Simulation summary

## Pb4SnSe3Te2 (R3m), (11-20) surface, 8.9 Å film
HSEsol results
calculated electronic band gap: 1.43 eV

## Mg2CdZn3O6 (Pm)
PBE+D3(BJ) results
calculated electronic band gap: 1.21 eV

## 1T-HfS2 (P-3m1), sheet, 2 layers
LDA+SOC results
calculated electronic band gap: 0.87 eV
expt.: bulk HfS2 (P-3m1): band gap = 1.96 eV

## α-Ti(0001) surface (P63/mmc), 6.9-Å-thick slab
PBEsol results
calculated electronic band gap: 0.00 eV
expt.: bulk Ti (P63/mmc): band gap = 0 eV (a metal, no gap)